Within r²SCAN+rVV10, hexagonal Be (0001) on α-Bi2Ti4O11 (201) is found to have a shortest distance across of 1.56 Å and an interface dipole of 0.544 eV.
I4/mmm TaNi2(001) on Fd-3m C(100), fit 2 was studied in r²SCAN+rVV10, where its shortest distance across equals 1.80 Å and its interface dipole equals -0.672 eV.
fcc Ag (111) on cuprite Cu2O (111) was studied in r²SCAN+rVV10, where its shortest distance across equals 2.22 Å and its interface dipole equals -0.314 eV.
Im-3m Na(110) on Pm-3m TlBr(110) was studied in r²SCAN+rVV10, where its shortest distance across equals 2.80 Å and its interface dipole equals -0.661 eV.
Within r²SCAN+rVV10, cubic VN (100) on orthorhombic CsS (011), lattice match 2 is found to have a shortest distance across of 3.02 Å and an interface dipole of 1.57 eV.
Within r²SCAN+rVV10, Fm-3m Pt(111) on Pnma GaO2H(100) is found to have a shortest distance across of 2.37 Å and an interface dipole of 0.983 eV.
Within r²SCAN+rVV10, tetragonal HfSiS (001) on orthorhombic HfSi2 (010) is found to have a shortest distance across of 2.68 Å and a contact potential of 1.06 eV.
Within r²SCAN+rVV10, tetragonal Mn2Au (110) on hexagonal CuI (10-10) is found to have a shortest distance across of 2.48 Å and an interface dipole of 0.286 eV.
Within r²SCAN+rVV10, tetragonal Co2B (101) on orthorhombic KO (110) is found to have a shortest distance across of 1.88 Å and an interface dipole of 2.75 eV.
Within r²SCAN+rVV10, rhombohedral Y2C (0001) on c-BN (110) is found to have a shortest distance across of 2.25 Å and an interface dipole of -0.402 eV.
trigonal Ge2Sb2Te5 (0001) on cubic Si (111), lattice match 3 was studied in r²SCAN+rVV10, where its shortest distance across equals 2.63 Å.
hexagonal Hf (0001) on orthorhombic SrBi2Ta2O9 (110) was studied in r²SCAN+rVV10, where its shortest distance across equals 2.05 Å and its interface dipole equals 0.952 eV.
Within r²SCAN+rVV10, rutile RuO2 (101) on trigonal Nd2O2Se (0001) is found to have a shortest distance across of 1.98 Å and an interface dipole of 1.14 eV.
Within r²SCAN+rVV10, P4/mbm Nb3Si2(110) on Cmc21 BaZnF4(010) is found to have a shortest distance across of 1.86 Å and an interface dipole of 1.61 eV.
fcc Al (111) on orthorhombic Si2N2O (010), lattice match 3 was studied in r²SCAN+rVV10, where its shortest distance across equals 1.86 Å and its interface dipole equals -1.37 eV.
Within r²SCAN+rVV10, fcc Au (110) on rhombohedral RbErS2 (10-14), lattice match 3 is found to have a shortest distance across of 2.53 Å and an interface dipole of 1.82 eV.